Within DFT (LDA), the TiTa3NbC5(010) surface in Imm2 (4.4 Å slab) is found to have a work function Φ of 3.60 eV.